Within r²SCAN, dehydrated dioptase (copper(II) metasilicate) is found to have an energy of formation of -2.07 eV/atom. PbReO4Cl (Pmn21, no. 31) was studied in r²SCAN, where its energy of formation equals -1.68 eV/atom. Within r2SCAN+U, the barium manganese tantalum oxide Ba2MnTaO6 (I4/mmm, no. 139) is found to have an energy of formation of -3.08 eV/atom. Within r²SCAN, HfZr3C4 (Pm-3m) is found to have an energy of formation of -1.02 eV/atom.